Calculated properties

With PBEsol, we obtain for a (10-10) slab of Cu2Al3 in P-3m1 (3.6 Å slab) a N(E) within ~0.2 eV of E_F of 0.551 states/eV per atom.
Calculations on the (110) surface of Ac in Fm-3m (5.9 Å film) with LDA (remark: doubtful) yield a N(E) within ~0.2 eV of E_F of 2.139 states/eV per atom.
Calculations on a (100) slab of LuOs2Si2 in I4/mmm (4.1 Å slab) with r2SCAN+rVV10 yield a N(E) within ~0.2 eV of E_F of 0.907 states/eV per atom.
Calculations on a (0001) slab of rhombohedral Sb in R-3m (14.7 Å slab) with PBEsol yield a N(E) within ~0.2 eV of E_F of 0.131 states/eV per atom.
With PBEsol, we obtain for a (010) slab of FeNiF4 in Cmmm (13.4 Å slab) a N(E) within ~0.2 eV of E_F of 0.776 states/eV per atom, a spin polarisation near the Fermi level of -100 % and a largest atomic spin magnetic moment of 3.785 μ_B.
Calculations on a sheet of Zr2S2SeTe in Pm (2 layers) with PBE (remark: doubtful) yield a N(E) within ~0.2 eV of E_F of 0.129 states/eV per atom.
With r2SCAN, we obtain for Ni3Al4 in C2/m a N(E) within ~0.2 eV of E_F of 0.488 states/eV per atom.
With PBE, we obtain for the (11-20) surface of BaAu2 in P6/mmm (7.2 Å film) (remark: doubtful) a N(E) within ~0.2 eV of E_F of 0.258 states/eV per atom.
With PBE+D3(BJ), we obtain for HfZrSe2Te2 in P2/m a N(E) within ~0.2 eV of E_F of 0.210 states/eV per atom, a VRH shear modulus G of 24.06 GPa and an E_VRH of 57.48 GPa.
With PBE, we obtain for the (010) surface of Ga3AsBi2 in Imm2 (6.5 Å film) (remark: doubtful) a N(E) within ~0.2 eV of E_F of 0.128 states/eV per atom.
Calculations on a (10-10) slab of breithauptite (NiSb) in P63/mmc (13.7 Å slab) with r2SCAN yield a N(E) within ~0.2 eV of E_F of 0.591 states/eV per atom.
With LDA (VWN), we obtain for 1T-TaS2 a N(E) within ~0.2 eV of E_F of 0.528 states/eV per atom and a mean Fermi velocity ⟨v_F⟩ of 5.058 10⁵ m/s.
Calculations on a (101) slab of CuO in P42/mmc (5.1 Å slab) with PBEsol (remark: doubtful: the k-mesh, or the interpolation on it, may be too coarse) yield a N(E) within ~0.2 eV of E_F of 0.731 states/eV per atom.
With PBEsol, we obtain for a (10-10) film of PdAuSn2 (about 15 Å thick, with Bi for the outermost Sn) (remark: doubtful) a N(E) within ~0.2 eV of E_F of 0.513 states/eV per atom.
With r2SCAN, we obtain for ordered TiSe0.5S0.5 in P-6m2 a N(E) within ~0.2 eV of E_F of 0.595 states/eV per atom and a mean Fermi velocity ⟨v_F⟩ of 2.374 10⁵ m/s.
Calculations on the (010) surface of TiAl2 in Cmmm (12.1 Å film) with LDA yield a N(E) within ~0.2 eV of E_F of 0.472 states/eV per atom.
Calculations on a (110) slab of ordered Hf0.5Zr0.5C in P4/mmm (4.7 Å slab) with LDA (VWN) (remark: doubtful) yield a N(E) within ~0.2 eV of E_F of 0.083 states/eV per atom.
With PBE, we obtain for a (010) slab of AgCuAl2 in Cm (5.9 Å slab) (remark: doubtful) a N(E) within ~0.2 eV of E_F of 0.386 states/eV per atom.
With rev-vdW-DF2, we obtain for GeSe2 in P-3m1 a N(E) within ~0.2 eV of E_F of 0.316 states/eV per atom and a mean Fermi velocity ⟨v_F⟩ of 3.299 10⁵ m/s.
Calculations on a (110) slab of ZrMnAuIn in P4mm (7.4 Å slab) with PBE yield a N(E) within ~0.2 eV of E_F of 0.888 states/eV per atom, a spin polarisation near the Fermi level of -32.20 % and a largest atomic spin magnetic moment of 3.698 μ_B.
With PBE, we obtain for a sheet of HfSnSe4 in P2/m (1 layer) a N(E) within ~0.2 eV of E_F of 0.198 states/eV per atom.
Calculations on the (100) surface of LaOs2Si2 in I4/mmm (6.3 Å film) with WC yield a N(E) within ~0.2 eV of E_F of 0.863 states/eV per atom.
Calculations on a two-dimensional crystal of Hf2ZrTaSe8 in C2/m (1-layer) with rev-vdW-DF2 yield a N(E) within ~0.2 eV of E_F of 0.306 states/eV per atom.
With RPBE, we obtain for a (001) slab of TiN (4.2 Å slab) a N(E) within ~0.2 eV of E_F of 0.561 states/eV per atom.